{"compound": "V_O near the m-HfO2(001)/a-SiO2 interface", "system": "interface 1, depth 4.8 Å into a-SiO2, 2 silicon neighbors", "method": "r²SCAN", "remark": "one site in one model; a metastable level in HSE06; the same calculation in HSE06 missed its lab check", "Et − EV (+2/+1, m-HfO2) [eV]": 0.95, "Et − EV (+1/0, m-HfO2) [eV]": 0.51}
{"compound": "non-crystalline In–Ga–Zn oxide with [In]:[Ga]:[Zn] = 5:1:3", "system": "O atom (neighbours Ga at 1.84 Å (which has 4 O), In at 2.19 Å (6 O), In at 2.28 Å (6 O), Zn at 2.35 Å (5 O); 2.68 Å from the defect) at an O vacancy (charge +2; the missing O was bonded to 2 In and 1 Zn; nearest metals Zn at 2.2 Å, In at 2.3 Å, In at 2.7 Å, Zn at 3.2 Å and In at 3.3 Å)", "method": "r2SCAN ΔSCF", "remark": "not checked against measurements; a learned potential made the glass; without the cell's charged background, about 0.2 eV higher per unit of positive charge", "O 1s core-level shift (CLS) from the mean O binding energy in the pristine film [eV]": 0.40}
{"compound": "unsupported (010) nanosheet comprising 6 cationic layers of m-ZrO2 (P21/c)", "system": "O → NH substitution, 1 per 27 Å² on each side", "method": "HSE06 on r2SCAN+rVV10 geometries", "remark": "not checked against measurements; sensitive to the arrangement of H; the k-mesh can miss a band edge", "two-surface average ionization energy (IE) [eV]": 6.95, "mean electron affinity of the two faces [eV]": 2.66, "computed electronic band gap (counting any surface states) [eV]": 4.29}
{"compound": "an O vacancy with added N near the interface of amorphous HfO2 on amorphous InGaZn4O7", "system": "6.7 Å into the amorphous InGaZn4O7 from interface 1", "method": "r²SCAN", "remark": "one site in one model; includes a wider rearrangement of the stack; not checked against measurements", "energy released on binding a free N atom, with the defect in charge state +1 both before and after [eV]": 4.00}
{"compound": "reaction Rh(CH2CHCH2)3(g) + 5/2 SiH2Cl2(g) → RhSi(s) + 3 CH3CHCH2(g) + 3/2 SiCl2(g) + 2 HCl(g)", "method": "optB88-vdW//rev-vdW-DF2", "remark": "this method missed its lab check, putting depositions too far uphill", "ΔE_rxn (electronic) [eV]": 0.15, "reaction free energy ΔG(T = 200 °C, pi = 1 bar for each gas) [eV]": -2.18, "reaction free energy ΔG(T = 300 °C, pi = 1 bar for each gas) [eV]": -2.67, "reaction free energy ΔG(T = 400 °C, pi = 1 bar for each gas) [eV]": -3.16}
{"compound": "O vacancy near the amorphous Al2O3/amorphous InGaZn4O7 interface", "system": "at a depth of 3.0 Å in amorphous Al2O3 from interface 2, 3-fold coordinated by Al, EF = E_VBM of a-InGaZn4O7, relative to molecular O2", "method": "r²SCAN", "remark": "one site in one model; not checked against measurements", "formation energy of the defect with charge q = +1 [eV]": 4.95, "formation energy of the defect with charge q = 0 [eV]": 6.65}
{"compound": "non-crystalline In–Ga–Zn oxide with [In]:[Ga]:[Zn] = 1:1:4", "system": "O atom (bonded to 3 In and 1 Zn; 3.89 Å from the defect) at interstitial H (charge +1; as a hydroxyl; nearest metals Zn at 2.5 Å, Zn at 2.5 Å, In at 2.6 Å, Zn at 2.7 Å and In at 2.7 Å)", "method": "r²SCAN", "remark": "not checked against measurements; a learned potential made the glass; includes a lasting rearrangement of the glass; without the cell's charged background, about 0.2 eV higher per unit of positive charge; with the core hole its sign may differ", "O 1s binding energy shift without final-state effects, relative to the O average in the defect-free film [eV]": -0.28, "initial-state O 1s core-level binding energy shift relative to the same atom in the defect-free structure [eV]": 0.03}
{"compound": "zinc-blende boron monophosphide", "system": "point defect Cr_i, electrically neutral, 1x10^20 defects/cc", "method": "r2SCAN + T-matrix and Boltzmann transport", "remark": "this method missed its lab check", "lattice thermal conductivity at 300 K with a boundary scattering length of 20 nm [W/m-K]": 23.2, "lattice thermal conductivity at 300 K with a boundary scattering length of 100 nm [W/m-K]": 47.7, "lattice thermal conductivity at 300 K with a boundary scattering length of 1000 nm [W/m-K]": 90.5}
{"compound": "reaction Nb(N(CH3)2)5* → Nb(CH3NCH2)(N(CH3)2)4* + H* on Si-terminated NbSi2(10-12)", "method": "rev-vdW-DF2", "dTS(C-H), breaking bond [Å]": 1.52, "ν_imag of the transition state (magnitude, slab frozen) [1/cm]": 395, "net atomic Bader charges summed over the adsorbate in the transition state [e]": 0.11, "zero-point energy correction to the forward activation energy [eV]": -0.13}
{"compound": "cubic InSb (indium monoantimonide)", "space_group": "F-43m, #216", "system": "S_Sb at the (111) intrinsic stacking fault, net charge +1 e", "method": "PBEsol on rescaled r2SCAN geometries (VASP)", "remark": "not checked against measurements; the reference site may not be converged; uncertain by about 0.005 eV from the potential step across the fault", "dopant segregation energy at the site closest to the fault plane, taken from the side of the polar fault with the lower dopant energy, negative values meaning segregation is favored [eV]": -0.019}
{"compound": "Ti(NH3)F4* dissociation into TiF4* and NH3* on the N/Ti-terminated TiN(100) surface", "method": "harmonic transition-state theory on r2SCAN+rVV10//rev-vdW-DF2", "remark": "the same calculation in rev-vdW-DF2 missed its lab check on barriers", "log10 k_fwd (s⁻¹) at 200 °C": -0.9, "log10 k_fwd (s⁻¹) at 300 °C": 1.5, "log10 k_fwd (s⁻¹) at 400 °C": 3.2}
{"compound": "gas-phase dissociative electron attachment e⁻ + Si(OMe) → Si⁻ + OCH3", "method": "r2SCAN-D4//ωB97X-D3(BJ)", "remark": "not checked against measurements", "thermochemical threshold at 0 K [eV]": 2.84}